Simulation summary

Tl3SbS3 [R3m] / r²SCAN with spin-orbit coupling / spin splitting at the conduction edge in r2SCAN 22 meV / spin splitting at the valence edge in r2SCAN 18 meV / valley splitting of the valence edge in r2SCAN 18 meV
Pa2V3Os [R-3m] / r2SCAN / formation energy -0.14 eV/atom
PRhS [P213, no. 198] / DD-r²SCANH with spin-orbit coupling / calculated band gap 2.04 eV
Y3Ru2Ge3 [Cmcm] / r2SCAN / Fermi velocity 3.02 10⁵ m/s
cubic lanthanum oxyfluoride [F-43m, no. 216] / DD-r²SCANH with spin-orbit coupling / calculated band gap 7.94 eV
niobium dioxyfluoride [P4/mmm, no. 123] / r²SCAN+rVV10 / lowest optical vibration -276 cm⁻¹ / highest vibration at Γ, with the longitudinal shift 941 cm⁻¹
(NO2)H3F4 [R3] / the Bethe-Salpeter equation for an X-ray absorption spectrum (on r²SCAN's bands) / cross-section at the first peak of the N K edge by the Bethe-Salpeter equation 15.56 Mb
H3I3PtRb2 [P31m, no. 157] / r²SCAN+rVV10 / volume 28.9 Å³/atom
CaLuNi2P2 [P63/mmc] / r²SCAN, from the optical spectrum / plasma energy of the free electrons 4.03 eV
Ta2VN3 [P-62m] / r2SCAN / net magnetic moment 0.00 μB/atom
Zr2S [P63/mmc] / r²SCAN+rVV10, for the best-conducting or the mean polarisation (remark: above a zero of ε1 at 0.52 eV that is too damped to count) / energy of the lowest plasmon for the best-conducting or the mean polarisation 19.24 eV
lead palladium telluride (PbPdTe) [P213, no. 198] / linear response in PBEsol / electron-phonon coupling λ 0.34